DFT results

At the HSE06 on r²SCAN geometries level, an O atom (bonded to 4 In; 3.74 Å from the defect) at an O vacancy (charge +2; the missing O was bonded to 4 In; nearest metals In at 2.0 Å, In at 2.4 Å, In at 2.5 Å, In at 2.7 Å and In at 3.2 Å) in non-crystalline In₂O₃ (remark: such values missed their lab check; a learned potential made the glass; includes a lasting rearrangement of the glass) shows an electric quadrupole coupling constant C_Q of the O-17 nucleus of 5.52 MHz.
At the LAK on r²SCAN geometries level, an O atom (bonded to 1 Ga and 3 Zn at 1.97 to 2.06 Å) in amorphous indium gallium zinc oxide with an atomic ratio of In:Ga:Zn = 2:1:3 (quenched sample no. 2, free of defects) (remark: such values missed their lab check; a learned potential made the glass) shows an electric quadrupole coupling constant C_Q of the O-17 nucleus of 3.42 MHz.
At the r²SCAN level, an O atom (bonded to 3 In and 1 Ga; 3.03 Å from the defect) at interstitial H (charge -1; as H on metal; nearest metals In at 1.9 Å, In at 2.2 Å, In at 2.6 Å, In at 3.2 Å and In at 3.3 Å) in amorphous indium gallium zinc oxide with an atomic ratio of In:Ga:Zn = 10:1:1 (remark: such values missed their lab check; a learned potential made the glass; usually not the lowest form at this charge; the sign means little, as η is near 1) shows an electric quadrupole coupling constant C_Q of the O-17 nucleus of -2.35 MHz and an asymmetry parameter of the nuclear quadrupole interaction of 0.98.
According to r²SCAN, an O atom (bonded to 3 Ga; 2.86 Å from the defect) at an O vacancy holding one H (charge -1; as H on metal; the missing O was bonded to 2 In and 2 Zn; nearest metals Zn at 2.0 Å, In at 2.3 Å, In at 2.4 Å, Ga at 2.5 Å and Zn at 2.6 Å) in amorphous indium gallium zinc oxide with an atomic ratio of In:Ga:Zn = 3:1:1 (remark: such values missed their lab check; a learned potential made the glass; it may ionize in a larger cell; metals trap two of the electrons, and in HSE06 such forms are almost never as stable as charge +1) has an electric quadrupole coupling constant C_Q of the O-17 nucleus of 5.55 MHz and an asymmetry parameter of the nuclear quadrupole interaction of 0.20.
At the HSE06 on r²SCAN geometries level, an O atom (bonded to 1 Ga and 3 Zn; 3.83 Å from the defect) at interstitial H (charge +1; as a hydroxyl; nearest metals Ga at 2.4 Å, Zn at 2.4 Å, Zn at 2.4 Å, Zn at 2.7 Å and Zn at 2.9 Å) in amorphous oxide of Ga and Zn in the atomic ratio 1:2 (remark: such values missed their lab check; a learned potential made the glass; includes a lasting rearrangement of the glass) shows an electric quadrupole coupling constant C_Q of the O-17 nucleus of -2.94 MHz.
At the HSE06 on r²SCAN geometries level, an O atom (bonded to 2 In, 1 Ga and 1 Zn at 1.88 to 2.23 Å) in non-crystalline InGaZnO₄ (quenched sample no. 2, free of defects) (remark: such values missed their lab check; a learned potential made the glass) shows an electric quadrupole coupling constant C_Q of the O-17 nucleus of -2.22 MHz.
According to HSE06 on r²SCAN geometries, an O atom (bonded to 4 Zn; 2.87 Å from the defect) at an O vacancy holding two H (charge 0; as two H on metals; the missing O was bonded to 2 Ga and 2 Zn; nearest metals Ga at 1.9 Å, Zn at 2.3 Å, Zn at 2.7 Å, Zn at 3.0 Å and Ga at 3.0 Å) in amorphous oxide of Ga and Zn in the atomic ratio 1:1 (remark: such values missed their lab check; a learned potential made the glass; the sign means little, as η is near 1) has an electric quadrupole coupling constant C_Q of the O-17 nucleus of -1.36 MHz.
At the LAK on r²SCAN geometries level, an O atom (neighbours Ga at 1.87 Å (which has 4 O), In at 2.13 Å (4 O), In at 2.28 Å (6 O), In at 2.40 Å (6 O); H at 2.15 Å; 2.15 Å from the defect) at an O vacancy holding one H (charge -1; as H on metal; the missing O was bonded to 2 In and 2 Ga; nearest metals In at 1.5 Å, Zn at 1.7 Å, In at 2.3 Å, Ga at 2.8 Å and Ga at 3.7 Å) in amorphous indium gallium zinc oxide with an atomic ratio of In:Ga:Zn = 4:2:3 (remark: such values missed their lab check; a learned potential made the glass; metals trap two of the electrons, and in HSE06 such forms are almost never as stable as charge +1) shows an electric quadrupole coupling constant C_Q of the O-17 nucleus of 3.20 MHz and an asymmetry parameter of the nuclear quadrupole interaction of 0.89.
At the HSE06 on r²SCAN geometries level, an O atom (bonded to 2 In and 1 Zn; 2.76 Å from the defect) at an O vacancy holding one H (charge -1; as H on metal; the missing O was bonded to 3 In; nearest metals In at 1.9 Å, In at 2.2 Å, In at 2.4 Å, In at 2.5 Å and Ga at 3.6 Å) in amorphous indium gallium zinc oxide with an atomic ratio of In:Ga:Zn = 5:1:6 (remark: such values missed their lab check; a learned potential made the glass; it may ionize in a larger cell; metals trap two of the electrons, and in HSE06 such forms are almost never as stable as charge +1; includes a lasting rearrangement of the glass) shows an electric quadrupole coupling constant C_Q of the O-17 nucleus of 5.54 MHz.
According to LAK on r²SCAN geometries, an O atom (bonded to 3 In and 1 Ga; 3.09 Å from the defect) at an O vacancy holding one H (charge -1; as H on metal; the missing O was bonded to 3 In and 1 Ga; nearest metals Ga at 1.3 Å, In at 1.7 Å, In at 2.6 Å, In at 2.6 Å and In at 3.7 Å) in amorphous oxide of In and Ga in the atomic ratio 3:1 (remark: such values missed their lab check; a learned potential made the glass; metals trap two of the electrons, and in HSE06 such forms are almost never as stable as charge +1) has an electric quadrupole coupling constant C_Q of the O-17 nucleus of -2.69 MHz.
According to r²SCAN, an O atom (bonded to 4 In; 3.93 Å from the defect) at interstitial H (charge -1; as H on metal; nearest metals In at 1.9 Å, In at 2.1 Å, In at 2.9 Å, In at 3.0 Å and Zn at 3.4 Å) in amorphous indium gallium zinc oxide with an atomic ratio of In:Ga:Zn = 4:1:1 (remark: such values missed their lab check; a learned potential made the glass; usually not the lowest form at this charge) has an electric quadrupole coupling constant C_Q of the O-17 nucleus of -2.74 MHz and an asymmetry parameter of the nuclear quadrupole interaction of 0.17.
According to r²SCAN, an O atom (bonded to 1 In, 1 Ga and 1 Zn; 3.34 Å from the defect) at an O vacancy (charge 0; the missing O was bonded to 3 In and 1 Ga; nearest metals In at 1.3 Å, Ga at 2.0 Å, In at 2.4 Å, In at 2.5 Å and Zn at 3.1 Å) in amorphous indium gallium zinc oxide with an atomic ratio of In:Ga:Zn = 1:2:1 (remark: such values missed their lab check; a learned potential made the glass) has an electric quadrupole coupling constant C_Q of the O-17 nucleus of 5.36 MHz and an asymmetry parameter of the nuclear quadrupole interaction of 0.53.
According to LAK on r²SCAN geometries, an O atom (bonded to 3 In and 1 Ga; 2.90 Å from the defect) at interstitial H (charge -1; as H on metal; nearest metals In at 1.8 Å, Ga at 2.7 Å, In at 2.8 Å, Ga at 2.9 Å and Ga at 3.1 Å) in amorphous oxide of In and Ga in the atomic ratio 1:1 (remark: such values missed their lab check; a learned potential made the glass; usually not the lowest form at this charge) has an electric quadrupole coupling constant C_Q of the O-17 nucleus of -2.38 MHz.
According to LAK on r²SCAN geometries, an O atom (neighbours In at 2.03 Å (which has 5 O), In at 2.03 Å (3 O), In at 2.12 Å (5 O); 2.92 Å from the defect) at an O vacancy holding one H (charge +1; as H on metal; the missing O was bonded to 1 In and 2 Zn; nearest metals In at 1.8 Å, Zn at 2.1 Å, Zn at 2.7 Å, In at 3.6 Å and In at 3.6 Å) in amorphous oxide of In and Zn in the atomic ratio 5:1 (remark: such values missed their lab check; a learned potential made the glass) has an electric quadrupole coupling constant C_Q of the O-17 nucleus of 5.19 MHz and an asymmetry parameter of the nuclear quadrupole interaction of 0.31.
According to r²SCAN, an O atom (bonded to 1 In and 2 Ga; 2.96 Å from the defect) at interstitial H (charge -1; as H on metal; nearest metals Ga at 1.6 Å, In at 2.5 Å, Ga at 3.0 Å, Ga at 3.2 Å and Ga at 3.5 Å) in amorphous oxide of In and Ga in the atomic ratio 1:5 (remark: such values missed their lab check; a learned potential made the glass; usually not the lowest form at this charge) has an electric quadrupole coupling constant C_Q of the O-17 nucleus of 4.71 MHz and an asymmetry parameter of the nuclear quadrupole interaction of 0.64.
At the HSE06 on r²SCAN geometries level, an O atom (bonded to 1 Ga and 3 Zn; 2.83 Å from the defect) at an O vacancy (charge +2; the missing O was bonded to 1 In and 3 Zn; nearest metals Zn at 1.9 Å, Zn at 2.1 Å, In at 2.2 Å, Zn at 2.5 Å and Zn at 3.6 Å) in amorphous indium gallium zinc oxide with an atomic ratio of In:Ga:Zn = 1:1:4 (remark: such values missed their lab check; a learned potential made the glass) shows an electric quadrupole coupling constant C_Q of the O-17 nucleus of -4.14 MHz.